Calculated properties

| Compound | Space group | System | Method | Remark | Result |
|---|---|---|---|---|---|
| Si | Fd-3m | cleavage through a sheet of As on Si sites in the (100) plane, 1.69 As per nm² or 1 per 4 primitive cells of the plane, neutral cell, cut between atomic planes 1.36 Å apart | DFT (r2SCAN) | on a k-mesh that may miss the band edges | calculated E_g (rigid opening δ = 0.25 Å) 0.00 eV; calculated E_g (rigid opening δ = 0.45 Å) 0.00 eV; calculated E_g (rigid opening δ = 0.65 Å) 0.00 eV; calculated E_g (rigid opening δ = 0.9 Å) 0.00 eV; calculated E_g (rigid opening δ = 1.4 Å) 0.00 eV; calculated E_g (rigid opening δ = 2.2 Å) 0.00 eV |
| Σ13 (510)[001] symmetric tilt grain boundary in diamond-cubic C | - | - | hybrid DFT (HSE06) | from thin grains and few k-points, so it can be tenths of an eV off; a lower structure may exist | calculated energy gap 5.03 eV; energy of the highest occupied state relative to the bulk valence-band top -0.51 eV; lowest empty level relative to the bulk CBM -0.80 eV |
| Ge | Fd-3m, No. 227 | under uniaxial compression along [100], all other stress components relaxed | HSE06 on r²SCAN geometries | on a coarse k-mesh that may miss the band edges | energy gap E_g at the strain of maximum r2SCAN stress 0.00 eV |
| AlN | P63mc | cleavage through a sheet of Sc on Al sites in the (10-10) plane, wurtzite structure, 1.62 Sc per nm² or 1 per 4 primitive cells of the plane, neutral cell, cut between atomic planes 1.79 Å apart, with Al and N outermost on both sides | DFT (r2SCAN) | on a k-mesh that may miss the band edges | calculated bandgap after rigid cleavage with the two halves far apart 1.56 eV |